Computed values

Calculations on a neutral Ti vacancy (site 2 of 2) in Ti2Co2Ni2GaAl (space group P-4m2) (32-atom cell) with PBEsol+DMFT yield a largest persistent d-electron local moment in the paramagnet of 0.488 Bohr magnetons and a largest instantaneous d-shell magnetic moment of 1.593 Bohr magnetons.
With GGA-PBEsol, we obtain for a 2D slab of ordered NiSe1.5S0.5 an EA of 4.97 eV.
Calculations on Ti_Sc (site 2 of 3) in Sc5Ir6Sn intermetallic (space group C2/m, #12) (1 in every 10 substituted) with GGA-PBEsol yield an electronic density of states near the Fermi level (within about 0.4 eV) of 0.322 states/eV per atom.
Calculations on Co substituting for Sn in Ni3Sn (space group P63/mmc) (1 in 6) with r²SCAN yield a cell parameter a of 5.197 angstrom, a c-axis lattice parameter of 4.184 angstrom, an average bond length at the dopant site (12 nearest neighbors) of 2.538 angstrom and a ΔV_atom/V_atom of -2.401 %.
Calculations on Mg2ZnSnSe4 (magnesium zinc tin selenide) (space group I-42m, #121) with GGA-PBEsol yield an average high-frequency dielectric constant of 7.431 and a long-wavelength refractive index n_∞ averaged over polarisation directions of 2.726.
Calculations on the (10-10) facet of HfRh3Ge2 (hafnium rhodium germanide) (space group P6_3/mmc, #194) (3.7 Å thick film) with r²SCAN yield a work function φ of 4.59 eV.
Calculations on La2PtSn2 intermetallic (space group C2/m, #12) with PET-OMAD-S (machine-learned potential) yield a V/N of 26.4 Å3/atom.
Calculations on Zn substituting for Ga (site 2 of 3) in InGaN2 (space group Pm) (1 in 6) with PBEsol+D3(BJ) (remark: doubtful: it includes the strain energy of another functional's geometry) yield a substitution energy E_sub of 2.27 eV.
With SevenNet-0 (machine-learned potential), we obtain for Ru_Ti in L12 TiRh3 (1 in every 8 substituted) a substitution energy E_sub of 3.07 eV.
Calculations on the (100) facet of Nb2MoGa2 intermetallic (space group P4/mbm, #127) (6.7 Å thick film) with r2SCAN+SOC yield a calculated band gap E_g of 0.00 eV.
Calculations on the (10-11) facet of Ca3N2 (calcium nitride) (space group P-3m1, #164) (17.8 Å thick film) with r2SCAN+D3(BJ) yield a VBM depth below vacuum of 2.48 eV.
With GGA-PBEsol, we obtain for the (010) facet of Y3CoTe (yttrium cobalt telluride) (space group P2_1/m, #11) (7.8 Å thick film) a γ_surf of 1.09 J/m².